Calculated properties

Calculations on In2AgSbTe2 (I-4m2) with LAK (remark: doubtful: the gap is so narrow that the bands may be crossed or inverted) yield a calculated minimum direct band gap of 0.082 eV.

Calculations on B4Al3NP6 (R3m) with HISS yield a calculated minimum direct band gap of 1.551 eV.